Simulation summary

NiCdPbF6 (#163)
functional: r2SCAN+U shifted to the HSE06 gap
refractive index extrapolated to infinite wavelength: 1.63
clamped-ion dielectric permittivity ε(∞): 2.65
index of refraction at 589 nm: 1.65
static electronic birefringence: 0.010
Δn at 589 nm: 0.010
Abbe value: 41

BiEu2BaNa3Sb2 (#38)
functional: r2SCAN+rVV10 shifted to the HSE06 gap
refractive index extrapolated to infinite wavelength: 2.92
clamped-ion dielectric permittivity ε(∞): 8.50
index of refraction at 589 nm: 3.02
static electronic birefringence: 0.067
Δn at 589 nm: 0.225
direct-transition absorption onset at α = 1 × 10⁴ cm⁻¹: 1.23 eV

TaNiLaSrO6 (#8)
functional: r2SCAN+U shifted to the HSE06 gap
refractive index extrapolated to infinite wavelength: 2.10
clamped-ion dielectric permittivity ε(∞): 4.42
index of refraction at 589 nm: 2.15
static electronic birefringence: 0.048
Δn at 589 nm: 0.051
Abbe value: 32

MgSe2 (#166)
functional: r2SCAN shifted to the HSE06 gap
refractive index extrapolated to infinite wavelength: 2.71
clamped-ion dielectric permittivity ε(∞): 7.33
index of refraction at 589 nm: 2.67
static electronic birefringence: 0.715
Δn at 589 nm: 1.676
direct-transition absorption onset at α = 1 × 10⁴ cm⁻¹: 0.90 eV